With r2SCAN+SOC, we obtain for Ta₃Mo₅(100) surface in I4mm, #107 (11.2 Å slab) (remark: doubtful: it includes the strain energy of another functional's geometry) a specific surface energy of 2.99 J m⁻². With PBEsol, we obtain for the (11-20) surface of FrOsF6 in R-3 (8.1 Å film) a specific surface energy of 0.07 J m⁻². Calculations on Y₂PtTe(112̄0) surface in R3̄m, #166 (10.2 Å slab) with HSE06 (remark: doubtful: it includes the strain energy of another functional's geometry) yield a specific surface energy of 0.94 J m⁻². With r2SCAN+D4, we obtain for CuInS₂(112̄0) surface in R3m, #160 (5.8 Å slab) a specific surface energy of 0.57 J m⁻². Calculations on SrCa₂Te₃(001) surface in Immm, #71 (13.6 Å slab) with PET-OMat-S+D3(BJ) (machine-learned potential) yield a specific surface energy of 0.85 J m⁻². With PBEsol+U, we obtain for H₂MnOCl₂(100) surface in Pnma, #62 (13.3 Å slab) (remark: doubtful: it includes the strain energy of another functional's geometry) a specific surface energy of 0.30 J m⁻². Calculations on the (100) surface of TaNbN2 in Imm2 (8.7 Å film) with PBEsol yield a specific surface energy of 3.56 J m⁻². Calculations on InCdTiCl₆(112̄0) surface in P312, #149 (6.6 Å slab) with r2SCAN yield a specific surface energy of 0.14 J m⁻². With TM, we obtain for the (100) surface of LaPtPdAl2 in P4/nmm (8.7 Å film) (remark: doubtful: it includes the strain energy of another functional's geometry) a specific surface energy of 1.51 J m⁻². Calculations on PdNiIn₃(101̄0) surface in P3̄m1, #164 (3.8 Å slab) with HSE06 (remark: doubtful: it includes the strain energy of another functional's geometry) yield a specific surface energy of 1.23 J m⁻². With HSE06, we obtain for ScNiSn(101̄0) surface in P6̄2m, #189 (6.2 Å slab) (remark: doubtful: it includes the strain energy of another functional's geometry) a specific surface energy of 1.58 J m⁻². Calculations on V₂Fe₃Si(101̄0) surface in P6₃/mmc, #194 (8.0 Å slab) with r2SCAN+rVV10 (remark: doubtful: it includes the strain energy of another functional's geometry) yield a specific surface energy of 2.89 J m⁻². With N12-SX, we obtain for Rb₂HfCl₆(0001) surface in R3̄, #148 (11.6 Å slab) (remark: doubtful: it includes the strain energy of another functional's geometry) a specific surface energy of 0.06 J m⁻². With r2SCAN, we obtain for BaZnOS(100) surface in Pca2₁, #29 (12.5 Å slab) a specific surface energy of 0.42 J m⁻². With r2SCAN, we obtain for LaCoN₃(100) surface in P1̄, #2 (12.1 Å slab) a specific surface energy of 0.67 J m⁻². With PBEsol, we obtain for KPtF₆(112̄0) surface in R3̄m, #166 (3.8 Å slab) a specific surface energy of 0.08 J m⁻². Calculations on Ni₄Cu₃Zn(100) surface in I4/mmm, #139 (9.9 Å slab) with HISS (remark: doubtful: it includes the strain energy of another functional's geometry) yield a specific surface energy of 1.77 J m⁻². With WC, we obtain for WCo₂Al(110) surface in P4/mmm, #123 (7.6 Å slab) (remark: doubtful: it includes the strain energy of another functional's geometry) a specific surface energy of 3.03 J m⁻². Calculations on the (110) surface of MoPt4 in I4/mmm (7.7 Å film) with PBEsol yield a specific surface energy of 2.53 J m⁻². With vdW-DF-C09, we obtain for SrMg₄Ag₂(001) surface in P4₂/mnm, #136 (6.8 Å slab) (remark: doubtful: it includes the strain energy of another functional's geometry) a specific surface energy of 1.07 J m⁻². With PET-OMAD-S (machine-learned potential), we obtain for the (100) surface of IrIn in C2/m (12.0 Å film) a specific surface energy of 1.66 J m⁻². Calculations on the (010) surface of GeS2 in Fdd2 (15.0 Å film) with r2SCAN yield a specific surface energy of 0.30 J m⁻². Calculations on Na₄SnSe₄(001) surface in P4̄2₁c, #114 (7.3 Å slab) with WC (remark: doubtful: it includes the strain energy of another functional's geometry) yield a specific surface energy of 0.36 J m⁻². Calculations on Ta₂MoCo(110) surface in P4/mmm, #123 (6.7 Å slab) with r2SCAN yield a specific surface energy of 2.65 J m⁻².